At the r²SCAN level, Na2LuMoO4(PO4) in Ibca shows a highest phonon frequency ω_max of 1160 cm^-1, a ⟨ω_ph⟩ of 393 cm^-1, a Θ_D from the first moment of the phonon DOS of 755 K, a width of the largest phonon bandgap of 146 cm^-1, a vibrational zero-point energy of 73.2 meV per atom and a specific heat capacity at constant volume c_V (T = 298 K) of 0.499 J/g·K. At the r²SCAN+rVV10 level, CdInPS in R3m shows a highest phonon frequency ω_max of 359 cm^-1, a highest Γ-point LO phonon wavenumber of 348 cm^-1, a ⟨ω_ph⟩ of 191 cm^-1, a Θ_D from the first moment of the phonon DOS of 366 K, a width of the largest phonon bandgap of 51 cm^-1 and a vibrational zero-point energy of 35.4 meV per atom. According to r²SCAN+rVV10, ordered Ba2AuAs0.5P0.5 in P2/m has a highest phonon frequency ω_max of 224 cm^-1, a highest Γ-point LO phonon wavenumber of 224 cm^-1, a ⟨ω_ph⟩ of 89 cm^-1, a Θ_D from the first moment of the phonon DOS of 171 K, a width of the largest phonon bandgap of 0 cm^-1 and a vibrational zero-point energy of 16.6 meV per atom. At the r²SCAN level, TiAl3-type TaNi3 shows a highest phonon frequency ω_max of 265 cm^-1, a ⟨ω_ph⟩ of 187 cm^-1, a Θ_D from the first moment of the phonon DOS of 359 K, a width of the largest phonon bandgap of 0 cm^-1, a vibrational zero-point energy of 34.8 meV per atom and a specific heat capacity at constant volume c_V (T = 298 K) of 0.260 J/g·K.